Simulation summary

BaIrO4Sr [Cmcm, #63] was studied in PBEsol (remark: doubtful: the cell and its end members may not have kept one structure), where its enthalpy of mixing ΔH_mix from the I4/mmm end members Ba2IrO4 and Sr2IrO4 equals 10.48 meV per atom.